formula  symmetry  functional  result
Ba2WF8  C2/m  r²SCAN+U  nearest neighbours (W–F) 1.94 Å; nearest neighbours (Ba–F) 2.57 Å
Sb3Te2S  P-3m1, trigonal  r²SCAN+rVV10  nearest neighbours (Sb–Sb) 2.88 Å; nearest neighbours (Sb–S) 2.92 Å; nearest neighbours (Sb–Te) 2.97 Å
Ba3SrSi8O8N8  P1  DFT (r2SCAN)  nearest neighbours (Si–O) 1.61 Å; nearest neighbours (Si–N) 1.73 Å; nearest neighbours (Sr–O) 2.50 Å; nearest neighbours (Ba–O) 2.60 Å
PtAgAsO6  P-31c, trigonal  DFT (r2SCAN)  nearest neighbours (As–O) 1.85 Å; nearest neighbours (Pt–O) 1.97 Å; nearest neighbours (Ag–O) 2.25 Å